DFT results

HSE06 run on (010) InAg₂Se₂S surface (No. 9), t_film = 6.2 Å finished: calculated energy band gap = 0.0 eV
r2SCAN run on Eu2O2S (P-3m1), (10-11) surface, 11.9 Å film finished: work function φ = 2.6 eV
PBEsol run on Na2NiVF7 (Imma), neutral V-on-Ni antisite, 44-atom cell, from the pure elements (remark: not the ground state; doubtful: two programs disagree under PBEsol) finished: defect formation enthalpy ΔH_f = -3.0 eV
TM run on AgPd₆Sb (No. 123), substitutional Cd impurity at the Ag site, 1 in every 4 substituted finished: near-Fermi-level density of states (DOS, window half-width ≈ 0.4 eV) = 0.782 states/eV per atom
rev-vdW-DF2 run on Ga₃In₃Se₄Te₂ (No. 8) finished: formation energy = -0.4 eV atom⁻¹
r2SCAN run on NbC (P63/mmc), neutral Nb vacancy (site 1 of 2), 48-atom cell, Nb-rich finished: defect formation enthalpy ΔH_f = 4.7 eV
BLYP run on α-nickel molybdate (No. 12), substitutional Sb impurity at the Ni site (site 2 of 2), 1 in every 4 substituted (remark: doubtful: it includes the strain energy of another functional's geometry) finished: substitutional energy = 1.6 eV
r2SCAN run on Cu₂AuY₃Mg₃ (No. 189) finished: formation energy = -0.4 eV atom⁻¹